Simulation summary

We ran PBE0-D3(BJ)/SMD//B3LYP-D4 on the aqueous cleavage of the Ge-Si bond of GeH2(SiH3)-SiH3 (a cluster model of SiGe) by H2F3⁻ (3 further explicit waters, etchant at 1 mol/L, direct path with no adduct) (remark: this method missed its lab check; ωB97M-V's barriers for Ge and SiGe are far above those from measured etch rates) and found that its overall free-energy barrier ΔG‡ (25 °C, largest climb from the reactants or any earlier minimum) is 172.2 kJ mol⁻¹ and its per-bond log10 TST rate (rate in s⁻¹) for 1 M etchant at T = 25 °C is -17.4.
We ran ωB97M-V/SMD//B3LYP-D4 on the aqueous cleavage of the Si-O bond of Si(CH=CH2)(OH)2-OSiH3 (a cluster model of a low-k film or a silane's monolayer) by H3PO4 (3 further explicit waters, etchant at 1 mol/L, associative path) (remark: this method missed its lab check) and found that its overall free-energy barrier ΔG‡ (25 °C, largest climb from the reactants or any earlier minimum) is 85.0 kJ mol⁻¹, its per-bond log10 TST rate (rate in s⁻¹) for 1 M etchant at T = 25 °C is -2.1 and its log10 of the dilute-limit bimolecular TST rate constant per bond in M⁻¹ s⁻¹ at 25 °C is -2.1.
We ran PBE0-D3(BJ)/SMD//B3LYP-D4 on aq. HO2⁻ oxidation of Ge(SiH3)2F-SiH3 (Ge-Si bond, cluster model for SiGe) (microsolvated by 3 additional H2O, etchant at 1 M, multistep oxidative route, not the lowest identified) (remark: this method missed its lab check; rough, as a constrained structure stands in for a saddle; ωB97M-V's barriers for Ge and SiGe are far above those from measured etch rates) and found that its overall free-energy barrier ΔG‡ (25 °C, largest climb from the reactants or any earlier minimum) is 32.0 kJ mol⁻¹.
We ran ωB97M-V/SMD//B3LYP-D4 on the aqueous cleavage of the P-O bond of [PH(O)2-OPH(O)2]²⁻ by water (in pure water, 3 extra waters treated explicitly, direct reaction without adduct formation, not the most favorable pathway found) (remark: this method missed its lab check; continuum solvation is poor at so high a charge) and found that its overall free-energy barrier ΔG‡ (25 °C, largest climb from the reactants or any earlier minimum) is 131.2 kJ mol⁻¹.
When the aqueous cleavage of the Si-Si bond of Si(SiH3)2(OH)-SiH3 (a cluster model of silicon) by HF (4 further explicit waters, etchant at 1 mol/L, an alternative to the lowest path found, associative path) is calculated with ωB97M-V/SMD//B3LYP-D4 (remark: this method missed its lab check), the overall free-energy barrier ΔG‡ (25 °C, largest climb from the reactants or any earlier minimum) is 93.0 kJ mol⁻¹.
We ran ωB97M-V/C-PCM//B3LYP-D4 on the aqueous cleavage of the Si-Si bond of SiH(OSiH3)2-SiH3 (a cluster model of silicon's native oxide) by F⁻ (explicit solvation by 3 further H2O, 1 mol dm⁻³ etchant, associative mechanism as an alternative to the lowest route found) (remark: this method missed its lab check; rough, as a constrained structure stands in for a saddle) and found that its overall free-energy barrier ΔG‡ (25 °C, largest climb from the reactants or any earlier minimum) is 48.0 kJ mol⁻¹.
We ran r2SCAN-D4/SMD//B3LYP-D4 on the aqueous cleavage of the Si-N bond of Si(NH2)3-NHSiH3 (a cluster model of silicon nitride) by water (helped by H2SO4) (3 further explicit waters, etchant at 1 mol/L, its parts already together, associative path) (remark: this method missed its lab check; probably overstates the barrier, as another protonated group would leave first; another path, with a much lower barrier, may be taken instead; ωB97M-V's Si-N barriers are far below those from measured etch rates) and found that its overall free-energy barrier ΔG‡ (25 °C, largest climb from the reactants or any earlier minimum) is 39.4 kJ mol⁻¹ and its base-10 logarithm of the per-bond Eyring rate in s⁻¹ at 25 °C and a pre-associated etchant concentration of 1 mol L⁻¹ is 5.9.
We ran r2SCAN-D4/SMD//B3LYP-D4 on H3PO4-assisted hydrolysis of the Si–N bond in the SiCN cluster model Si(CH3)2(NH2)-NHSiH3 in aqueous solution (microsolvated by 3 extra waters, 1 mol/L etchant, associative route) (remark: this method missed its lab check; ωB97M-V's Si-N barriers are far below those from measured etch rates) and found that its overall free-energy barrier ΔG‡ (25 °C, largest climb from the reactants or any earlier minimum) is 40.6 kJ mol⁻¹ and its per-bond log10 TST rate (rate in s⁻¹) for 1 M etchant at T = 25 °C is 5.7.
We ran DLPNO-CCSD(T)/CBS//B3LYP-D4 plus ωB97M-V/SMD solvation on the aqueous cleavage of the Si-H bond of SiH(GeH3)F-H (a cluster model of SiGe) by water (3 further explicit waters, in pure water, associative path) (remark: this method missed its lab check) and found that its overall free-energy barrier ΔG‡ (25 °C, largest climb from the reactants or any earlier minimum) is 86.8 kJ mol⁻¹ and its log10 k (Eyring, per bond, k in s⁻¹, 25 °C, pure water) is -2.4.
We ran PBE0-D3(BJ)/SMD//B3LYP-D4 on the aqueous cleavage of the Si-Si bond of SiH3-SiH3 (a cluster model of silicon) by water (helped by F⁻) (3 further explicit waters, etchant at 1 mol/L, direct path with no adduct) (remark: this method missed its lab check; rough, as its top isn't a saddle) and found that its overall free-energy barrier ΔG‡ (25 °C, largest climb from the reactants or any earlier minimum) is 109.9 kJ mol⁻¹ and its per-bond log10 TST rate (rate in s⁻¹) for 1 M etchant at T = 25 °C is -6.5.
When the aqueous cleavage of the Si-Ge bond of SiH(OH)2-GeH3 (a cluster model of SiGe) by HF (3 further explicit waters, etchant at 1 mol/L, associative path) is calculated with ωB97M-V/C-PCM//B3LYP-D4 (remark: this method missed its lab check; ωB97M-V's barriers for Ge and SiGe are far above those from measured etch rates), the overall free-energy barrier ΔG‡ (25 °C, largest climb from the reactants or any earlier minimum) is 66.0 kJ mol⁻¹ and the per-bond log10 TST rate (rate in s⁻¹) for 1 M etchant at T = 25 °C is 1.2.
When the tin-oxo resist model compound Sn(CH3)(OH)2-OSn(OH)2CH3 undergoing Sn–O cleavage by HF in aqueous medium (with 3 extra explicit water molecules and 1 M etchant, route where the new group first attaches to the metal) is calculated with r2SCAN-D4/SMD//B3LYP-D4 (remark: this method missed its lab check; the metal has fewer neighbors than in many solids, so may react far more easily than its film; the metal may hold too few waters; ωB97M-V's barriers on metals are below measured ones; forms with a further bridge, which can be much lower, were left out), the overall free-energy barrier ΔG‡ (25 °C, largest climb from the reactants or any earlier minimum) is 46.5 kJ mol⁻¹ and the per-bond log10 TST rate (rate in s⁻¹) for 1 M etchant at T = 25 °C is 4.7.
When the aqueous cleavage of the Si-O bond of Si(OSiH3)2(OH)-OSiH3 (a cluster model of SiO2) by HF (3 further explicit waters, etchant at 1 mol/L, associative path) is calculated with PBE0-D3(BJ)/SMD//B3LYP-D4 (remark: this method missed its lab check), the overall free-energy barrier ΔG‡ (25 °C, largest climb from the reactants or any earlier minimum) is 63.3 kJ mol⁻¹ and the per-bond log10 TST rate (rate in s⁻¹) for 1 M etchant at T = 25 °C is 1.7.
When Si–Si bond scission by HF2⁻ in water for the silicon model cluster SiH2(OH)–SiF3 (explicit solvation by 3 further H2O, 1 mol dm⁻³ etchant, associative mechanism as an alternative to the lowest route found) is calculated with PBE0-D3(BJ)/SMD//B3LYP-D4 (remark: this method missed its lab check), the overall free-energy barrier ΔG‡ (25 °C, largest climb from the reactants or any earlier minimum) is 28.4 kJ mol⁻¹.
We ran LC-ωPBE-D3(BJ)/SMD//B3LYP-D4 on the aqueous-phase silicon–germanium bond oxidation of Si(GeH3)(OH)2-GeH3 (a model cluster for SiGe) with H2O2 as the oxidant and F⁻ present (3 more explicit waters, c(etchant) = 1 mol/L, etchant preassembled, oxidation in multiple steps) (remark: this method missed its lab check; ωB97M-V's barriers for Ge and SiGe are far above those from measured etch rates) and found that its overall free-energy barrier ΔG‡ (25 °C, largest climb from the reactants or any earlier minimum) is 91.1 kJ mol⁻¹ and its base-10 logarithm of the per-bond Eyring rate in s⁻¹ at 25 °C and a pre-associated etchant concentration of 1 mol L⁻¹ is -3.2.
When the water-induced splitting of the Si–N linkage of Si(NH2)(OH)2-NH2 (a molecular model of silicon nitride) in aqueous media (3 further explicit waters, in pure water, a second alternative to the lowest path found, associative path) is calculated with r2SCAN-D4/SMD//B3LYP-D4 (remark: this method missed its lab check; ωB97M-V's Si-N barriers are far below those from measured etch rates), the overall free-energy barrier ΔG‡ (25 °C, largest climb from the reactants or any earlier minimum) is 41.6 kJ mol⁻¹.
When aqueous-phase silicon–oxygen bond cleavage by H3PO4 in hydrogen silsesquioxane modeled as the SiH2(OSiH3)–OSiH3 cluster (microsolvated by 3 extra waters, 1 mol/L etchant, associative route) is calculated with PBE0-D3(BJ)/SMD//B3LYP-D4 (remark: this method missed its lab check), the overall free-energy barrier ΔG‡ (25 °C, largest climb from the reactants or any earlier minimum) is 64.1 kJ mol⁻¹ and the per-bond log10 TST rate (rate in s⁻¹) for 1 M etchant at T = 25 °C is 1.6.
We ran r2SCAN-D4/SMD//B3LYP-D4 on the aqueous cleavage of the Ti-N bond of Ti(OOH)(OH)2-NHTi(OH)3 (a cluster model of titanium nitride in peroxide) by HF (with 3 extra explicit water molecules and 1 M etchant, route where the new group first attaches to the metal) (remark: this method missed its lab check; the metal has fewer neighbors than in many solids, so may react far more easily than its film; the metal may hold too few waters; ωB97M-V's barriers on metals are below measured ones; forms with a further bridge, which can be much lower, were left out) and found that its overall free-energy barrier ΔG‡ (25 °C, largest climb from the reactants or any earlier minimum) is 33.1 kJ mol⁻¹ and its per-bond log10 TST rate (rate in s⁻¹) for 1 M etchant at T = 25 °C is 7.0.
We ran PBE0-D3(BJ)/SMD//B3LYP-D4 on the aqueous cleavage of the Si-C bond of Si(OH)3-C2H5 (a cluster model of a low-k film, as made or after a plasma) by HF (microsolvated by 3 extra waters, 1 mol/L etchant, associative route) (remark: this method missed its lab check) and found that its overall free-energy barrier ΔG‡ (25 °C, largest climb from the reactants or any earlier minimum) is 161.2 kJ mol⁻¹ and its per-bond log10 TST rate (rate in s⁻¹) for 1 M etchant at T = 25 °C is -15.4.
When the aqueous cleavage of the Si-O bond of Si(OSi(OH)3)F2-OSi(OH)3 (a cluster model of SiO2) by HF with H3O⁺ (3 extra explicit H2O, [preassociated etchant] = 1 M, associative mechanism) is calculated with LC-ωPBE-D3(BJ)/SMD//B3LYP-D4 (remark: this method missed its lab check), the overall free-energy barrier ΔG‡ (25 °C, largest climb from the reactants or any earlier minimum) is 52.1 kJ mol⁻¹ and the base-10 logarithm of the per-bond Eyring rate in s⁻¹ at 25 °C and a pre-associated etchant concentration of 1 mol L⁻¹ is 3.7.
We ran LC-ωPBE-D3(BJ)/SMD//B3LYP-D4 on aq. HO2⁻ oxidation of SiH(SiH3)2-GeH3 (Si-Ge bond, cluster model for SiGe) (multistep oxidation in 1 M etchant with 3 extra explicit solvent waters) (remark: this method missed its lab check; ωB97M-V's barriers for Ge and SiGe are far above those from measured etch rates) and found that its overall free-energy barrier ΔG‡ (25 °C, largest climb from the reactants or any earlier minimum) is 73.3 kJ mol⁻¹ and its per-bond log10 TST rate (rate in s⁻¹) for 1 M etchant at T = 25 °C is 0.0.
We ran ωB97M-V/SMD//B3LYP-D4 on the aqueous cleavage of the Si-Si bond of Si(OH)3-SiH3 (a cluster model of silicon) by HF (no further explicit waters, etchant at 1 mol/L, an alternative to the lowest path found, dissociative path) (remark: this method missed its lab check) and found that its overall free-energy barrier ΔG‡ (25 °C, largest climb from the reactants or any earlier minimum) is 177.3 kJ mol⁻¹.
When the reaction in which the HF2⁻ anion in water splits the Si–N bond of SiH-NH at one vertex of a Si4(NH)6 cage mimicking silicon nitride (all other vertices bearing H) (explicit solvation by 3 further H2O, 1 mol dm⁻³ etchant, associative mechanism as an alternative to the lowest route found) is calculated with ωB97M-V/SMD//B3LYP-D4 (remark: this method missed its lab check; ωB97M-V's Si-N barriers are far below those from measured etch rates), the overall free-energy barrier ΔG‡ (25 °C, largest climb from the reactants or any earlier minimum) is 46.1 kJ mol⁻¹.
We ran PBE0-D3(BJ)/SMD//B3LYP-D4 on H2SO4-assisted hydrolysis of the Si–O bond in the SiO2 cluster model Si(OSiH3)(OH)2-OSiH3 in aqueous solution (3 extra explicit H2O, [preassociated etchant] = 1 M, associative mechanism) (remark: this method missed its lab check) and found that its overall free-energy barrier ΔG‡ (25 °C, largest climb from the reactants or any earlier minimum) is 73.8 kJ mol⁻¹ and its base-10 logarithm of the per-bond Eyring rate in s⁻¹ at 25 °C and a pre-associated etchant concentration of 1 mol L⁻¹ is -0.1.